Calculated properties

Calculations on As3Fe2Ti2Zr2 (space group Ima2, #46) with r²SCAN yield a theoretical density of 7.355 g/cc, an average nearest-neighbor distance of 2.533 Å, a lattice constant a of 7.148 Å, a lattice constant b of 11.32 Å and a lattice constant c of 6.859 Å.
With HSE06, we obtain for ordered Hg0.4Cd0.6S0.8Te0.2 (space group R3m, #160) (remark: doubtful: it includes the strain energy of another functional's geometry) a ΔEf of -0.51 eV/atom.
With GGA-PBEsol, we obtain for ordered Cd0.75Zn0.25S (space group R-3m, #166) (remark: doubtful: the gap is so narrow that the bands may be crossed or inverted) a calculated band-gap energy of 0.05 eV.
Calculations on H2S2Sr (space group P-3m1, #164) with LDA yield a compression modulus of 21 GPa.
Calculations on Ge4Li4Y3 (space group Immm, #71) with PET-OMat-S (machine-learned potential) (remark: without LO-TO splitting) yield a top zone-centre optical mode of 456 cm^-1.
Calculations on BaLi2O2 (space group I4_1/amd, #141) with GGA-PBEsol yield a hole conductivity effective mass (directional harmonic mean) of 1.086 m₀.
With MEAM (force field), we obtain for PdV5 (space group C2/m, #12) (-1.5% biaxial strain parallel to (001)) (remark: doubtful: it relaxed to a cell whose proportions differ from the given one's by over 8%) a V/N of 13.9 Å³ per atom.
Calculations on EuLaMg2 (space group Fm-3m, #225) with LDA yield a near-Fermi-level density of states (DOS, window half-width ≈ 0.2 eV) of 1.313 states/eV per atom, an average band velocity magnitude at EF of 2.481 10⁵ m/s, a near-EF spin polarization of 19.15 % and a largest single-site spin moment (m_max) of 6.732 μB.
With GGA-PBEsol, we obtain for ordered Zr0.75Ti0.25O2 (space group P-43m, #215) (+1.2% biaxial strain parallel to (001)) an E_strain of 3.807 meV atom⁻¹ and a mean in-plane stress σ∥ (positive = tensile) of 4.954 GPa.
With SevenNet-0 (machine-learned potential), we obtain for Ti4FeNi3 (space group P4/mmm) a ΔEf of -0.44 eV/atom.
Calculations on a sheet of NpSeO5 with SOGGA yield an E_vac − E_VBM of 5.44 eV.
With vdW-DF-cx, we obtain for HfNb3O8 (space group Pmmm, #47) (under uniaxial strain of +1% in the [100] direction) a near-Fermi-level density of states (DOS, window half-width ≈ 0.4 eV) of 0.487 states/eV per atom.
With MACE-MPA-0 (machine-learned potential), we obtain for UCo2Ni2In (space group Imm2) a compression modulus of 149 GPa.
With GFN1-xTB (tight binding), we obtain for NbSe4W (space group Pm, #6) a compression modulus of 63 GPa.
Calculations on Ca6Si5SnSr6 (space group P-6, #174) (-0.75% biaxial strain parallel to (0001)) with PBE0 yield a calculated band-gap energy of 1.05 eV.
Calculations on ordered PbS0.4Se0.2Te0.4 (space group I4mm, #107) (+3% biaxial strain parallel to (110), zero out-of-plane strain) with HSE06 yield a calculated band-gap energy of 1.16 eV.
Calculations on YRu (space group R-3m) with PBEsol+DMFT yield a maximum PM-phase persistent d-shell moment of 0.154 μB, a largest instantaneous d-shell magnetic moment of 1.484 μB and a quasiparticle mass renormalisation of 1.193.
Calculations on Al2As5In4N (space group P3m1, #156) with TASK (remark: doubtful: so small a gap may close between the k-points) yield a lowest photon energy hν with α ≥ 10 μm⁻¹ of 2.680 eV, a R at 589 nm of 25.99 %, a refractive index n (λ = 589 nm) of 3.055, an extinction coefficient κ (λ = 589 nm) of 0.257, a refractive index n (λ = 193 nm) of 1.907 and an extinction coefficient κ (λ = 193 nm) of 2.371.
With LDA, we obtain for OP3TaY2 (space group Immm, #71) (remark: doubtful: it includes the strain energy of another functional's geometry) a ΔEf of -1.47 eV/atom.
With DD-RSH-CAM, we obtain for RbMgCuTe2 (space group I-4m2) (+2% uniaxial strain along [110]) a calculated min. direct gap of 3.096 eV.
Calculations on ReS4Ti (space group P-3m1, #164) with r²SCAN+D3(BJ) yield a theoretical density of 5.415 g/cc, an average nearest-neighbor distance of 2.405 Å, a lattice constant a of 3.290 Å, a lattice constant c of 23.71 Å and an average distance from the Ti site to its 6 nearest neighbors of 2.422 Å.
With GGA-PBEsol, we obtain for Al4CeGe2Ir (space group P4/mmm, #123) a V/N of 18.1 Å³ per atom.
Calculations on Cl4MnSr (space group P2/m, #10) with LDA+U yield a largest single-site spin moment (m_max) of 4.629 μB.
With PBEsol+DMFT, we obtain for CoCu2W (space group R-3m, #166) a maximum PM-phase persistent d-shell moment of 1.124 μB, a largest instantaneous d-shell magnetic moment of 1.738 μB and a quasiparticle mass renormalisation of 2.856.
With rigid-ion Morse (force field), we obtain for FeLiMgO3 (space group Imm2, #44) (under uniaxial strain of -0.75% in the [001] direction) a V/N of 8.8 Å³ per atom.
Calculations on Se2Sn3Te (space group Cmc2_1, #36) with HSE06 yield a calculated band-gap energy of 0.54 eV.
Calculations on La3MgO (space group Pmmm, #47) with MS0 yield a ΔEf of -1.19 eV/atom.
Calculations on Ba4Ge2N4Br2ICl (space group P1) with SCAN (remark: doubtful: it includes the strain energy of another functional's geometry) yield a ΔEf of -1.28 eV/atom.
With rMS-RPBEl, we obtain for NaTbTe2 (space group R-3m, #166) a net magnetization of 1.50 μB/atom.
Calculations on ordered WSe0.5Te1.5 (space group Pm, #6) with rev-vdW-DF2 yield a ΔEf of -0.16 eV/atom.
With r²SCAN, we obtain for B2 PdAl (space group Pm-3m) a near-Fermi-level density of states (DOS, window half-width ≈ 0.2 eV) of 0.300 states/eV per atom, an average band velocity magnitude at EF of 10.33 10⁵ m/s, a modulus of rigidity (Hill average) of 58.74 GPa, an isotropic Young's modulus in the Voigt–Reuss–Hill (VRH) scheme of 158.1 GPa, an elastic tensor component C11 of 210.9 GPa and an elastic tensor component C12 of 150.3 GPa.
Calculations on ordered Hg0.4Mg0.6S0.8Se0.2 (space group R3m, #160) (+3% [11-20]/[0001] shear strain) with r²SCAN yield a calculated min. direct gap of 0.920 eV.